Formula; Symmetry; Method; Result
HoTa₃O₉; No. 11; DFT-r2SCAN; heat of formation -3.32 eV per atom
BiIr₂O₆; No. 162; DFT-r2SCAN; "ρ 9.91 g/cm3; E_compound − E_competing phases 66 meV/atom; crystal binding energy relative to isolated atoms 4.68 eV per atom"
Sc4Fe3Ga16; P4/mmm; DFT-r2SCAN; heat of formation -0.39 eV per atom
Ti₂TaWB₄; No. 25; DFT-r2SCAN; magnetic moment 0.00 μB/atom